DFT results

DFT (LDA) run on GaInS3 (space group P2_1/m) (remark: without LO-TO splitting) finished: highest zone-center phonon = 394 cm⁻¹